DFT results

Al3 Ru2 in I4/mmm, platinum-on-ruthenium substitution (Pt_Ru), 1 in 10 by LDA -> density of states within about 0.4 eV of the Fermi level 0.249 states/eV per atom
Fe1 Mo1 Ni1 Pt1 in I-4m2, (1 0 0)-oriented surface, 5.4 Å film by PBEsol+DMFT -> theoretical band gap 0.00 eV
O5 Sr1 Ti1 V1 in C2/c, rubidium-on-strontium substitution (Rb_Sr), 1 in 4 by AM05 -> net spin moment of the cell 2.999 μB
CaF2-type PtAl2, lutetium-on-platinum substitution (Lu_Pt), 1 in 16 by TM -> density of states within about 0.4 eV of the Fermi level 0.378 states/eV per atom
Ce1 Cl1 Te1 in P4/nmm by r²SCAN -> net magnetic moment 0.33 μB per atom
Au6 La1 Si2 in P4/mmm, germanium-on-silicon substitution (Ge_Si), 1 in 8 by PBEsol -> density of states within about 0.4 eV of the Fermi level 0.337 states/eV per atom
Rh1 V7 in I4/mmm, zirconium-on-vanadium substitution (Zr_V) (next to 1 Rh and 13 V), 1 in 28 by r²SCAN -> lattice constant a 4.229 Å, lattice constant c 12.01 Å, mean distance from the doped site to its 14 nearest neighbours 2.811 Å, change in volume per atom 1.997 %
Al3 La3 Si2 Zn1 in P-62m by PBEsol -> density of states within about 0.2 eV of the Fermi level 0.380 states/eV per atom, shear modulus (Hill average) 39.32 GPa, Young's modulus (Hill average) 100.6 GPa, elastic constant C11 104.9 GPa, elastic constant C12 57.39 GPa, elastic constant C13 58.26 GPa
In2SnMoO8 in Cmmm, neutral Sn-on-In antisite, 24-atom cell, from the pure elements by PBEsol -> formation energy -0.67 eV
In6 S3 Se1 Te4 in P1 by r²SCAN -> density of states within about 0.4 eV of the Fermi level 0.230 states/eV per atom
B4 MgSe by PBEsol -> theoretical band gap 2.52 eV [lab value: MgSe (zinc blende, F-43m): band gap = 4.05 eV (300 K)]
Pt3 Se5 Te1 in Cm by r2SCAN+D3(BJ) -> density of states within about 0.4 eV of the Fermi level 0.246 states/eV per atom
Cu1 Ga2 Te4, film with its surfaces parallel to the (101) planes, about 10 Å thick (on the ordered crystal's own axes), with Se for the outermost Te by HSE06 -> density of states within about 0.2 eV of the Fermi level 0.419 states/eV per atom
Co3 Ni6 Pd1 in P21/m, (0 1 0)-oriented surface, 5.2 Å film by EAM (force field) -> surface energy 1.86 J/m²
SrCa2N2 in P-3m1 by r²SCAN -> volume 18.5 Å³ per atom
WMo2Al in Fm-3m, Hg substituting for Al, 25% Hg by WC -> density of states within about 0.4 eV of the Fermi level 0.792 states/eV per atom
Ag2 In4 La1 Pd1 in R-3m, (10-10)-oriented surface, 4.0 Å film by MACE-MPA-0 (machine-learned potential) -> surface energy 0.77 J/m²
Ruddlesden-Popper Ba2ZrO4 in I4/mmm, tantalum-on-zirconium substitution (Ta_Zr), 1 in 5 by r²SCAN -> lattice constant a 4.189 Å, lattice constant c 13.40 Å, mean distance from the doped site to its 6 nearest neighbours 2.021 Å, change in volume per atom -0.875 %
Ge4 Mo1 V1 in Cmmm by MS2 (remark: doubtful: it includes the strain energy of another functional's geometry) -> energy of mixing from MoGe2 and VGe2 in the I4/mmm structure -0.075 meV/atom
Fe1 Mn1 Sn1 Ta1 in F-43m, (1 1 0)-oriented surface, 12.9 Å film by LDA (remark: doubtful) -> work function 4.78 eV
tetragonal perovskite BaTiO3, sulfur-on-oxygen substitution (S_O) (next to 1 Ti), 8.33% S by HSE06 -> theoretical widest gap near the Fermi level 2.966 eV, theoretical gap between filled and empty levels 2.966 eV [lab value: BaTiO3 (P4mm): band gap = 3.3 eV (n-type)]
In8Te3Se4S in P3m1, Bi substituting for Se (site 3 of 4), 1 in 12 by SevenNet-l3i5+D3(BJ) (machine-learned potential) -> substitution energy 1.41 eV
Ge3 Y5 in P63/mcm by OFR2 -> density of states within about 0.4 eV of the Fermi level 0.577 states/eV per atom
N1 Pt1 Sc1 Ti2 in I4/mcm, (1 0 0)-oriented surface, 8.5 Å film by HSE06 -> theoretical band gap 0.00 eV
In4 Rb1 in I4/mmm, neutral indium vacancy defect (Vac_In) (5-fold site), 25-atom cell by PBEsol -> density of states within about 0.4 eV of the Fermi level 0.426 states/eV per atom
Mo3 Ti4 in Cm, (0 1 0)-oriented surface, 7.9 Å film by HSE06 -> theoretical band gap 0.00 eV
As3 B2 In2 Sb1 in Cm, (0 1 0)-oriented surface, 5.6 Å film by PBEsol -> density of states within about 0.2 eV of the Fermi level 0.368 states/eV per atom
Bi1 In1 Te3 in P-1, neutral bismuth vacancy defect (Vac_Bi), 30-atom cell by r2SCAN+rVV10 -> theoretical widest gap near the Fermi level 0.748 eV, theoretical gap between filled and empty levels 0.000 eV
Ni1 Rh8 in I4/mmm by PBEsol -> lowest optical phonon at the zone centre (negative if imaginary) 147.0 cm⁻¹
MnSe in I-4m2, neutral Se vacancy, 32-atom cell, Se-rich by HSE06 (remark: doubtful: it includes the strain energy of another functional's geometry) -> formation energy 2.58 eV
Mg1 O8 Sc4 Zn1 in R3m, indium-on-zinc substitution (In_Zn), 1 in 4 by GAM (remark: doubtful: it includes the strain energy of another functional's geometry) -> substitution energy 1.54 eV
Al1 Ga3 N3 P1 in Pm, neutral nitrogen self-interstitial (N_i), 32-atom cell by HSE06 (remark: doubtful) -> theoretical widest gap near the Fermi level 0.452 eV